Simulation summary

When Va_{Hg}⁰ in HgMg₃S₄ (Cmmm) (32-site supercell) is calculated with r²SCAN+D3(BJ) (remark: doubtful: the moment doesn't fit the electron count, so bands are partly filled on this k-mesh), the total magnetization of the cell is 0.511 μB and the max. atomic spin moment ms is 0.043 μB.